DFT results

formula & theory & remark & result \\
\hline
largely disordered Ag$_{3}$Y deposited on a-HfO$_{2}$, with 7 O/nm² at the interface & r²SCAN & a learned potential made the glass; this method failed its lab check & effective work function of the metal on the dielectric 4.419 eV \\
Tl$_{3}$Ta deposited on a-HfO$_{2}$ & r²SCAN & a learned potential made the glass; this method failed a lab check: effective work function on HfO₂ & effective work function of the metal on the dielectric 3.859 eV \\
PtTa deposited on a-SiO$_{2}$ & r²SCAN & a learned potential made the glass & effective work function of the metal on the dielectric 4.292 eV; work function of the metal surface exposed by separating the interface 4.378 eV; unrelaxed work of adhesion 1.322 J/m2 \\
crystalline AlTa deposited on a-HfO$_{2}$, with 2 O/nm² at the interface & r²SCAN & a learned potential made the glass; this method failed its lab check & effective work function of the metal on the dielectric 3.704 eV \\
Hf3Pt on amorphous ZrO2 & r²SCAN & a learned potential made the glass; this method failed a lab check: effective work function on HfO₂ & effective work function of the metal on the dielectric 3.670 eV \\
crystalline Re3Ni on amorphous ZrO2 with 2 O/nm² between them & r²SCAN & a learned potential made the glass; this method failed its lab check & effective work function of the metal on the dielectric 4.506 eV \\
crystalline Zr$_{3}$VN$_{4}$ deposited on a-ZrO$_{2}$, with 7 O/nm² at the interface & r²SCAN & a learned potential made the glass; this method failed its lab check & effective work function of the metal on the dielectric 4.135 eV \\
crystalline Be deposited on a-HfO$_{2}$, with 7 O/nm² at the interface & r²SCAN & a learned potential made the glass; this method failed its lab check & effective work function of the metal on the dielectric 3.285 eV \\
HfMn deposited on a-Al$_{2}$O$_{3}$ & r²SCAN & a learned potential made the glass; this method failed a lab check: effective work function on HfO₂ & effective work function of the metal on the dielectric 3.489 eV \\
crystalline CuPt deposited on a-ZrO$_{2}$, with 4.5 O/nm² at the interface & r²SCAN & a learned potential made the glass; this method failed its lab check & effective work function of the metal on the dielectric 5.793 eV \\
crystalline IrV on amorphous HfSiO4 with 2 O/nm² between them & r²SCAN & a learned potential made the glass; this method failed its lab check & effective work function of the metal on the dielectric 4.754 eV \\
crystalline W$_{3}$Ni deposited on a-HfO$_{2}$, with 7 O/nm² at the interface & r²SCAN & a learned potential made the glass; this method failed its lab check & effective work function of the metal on the dielectric 4.642 eV \\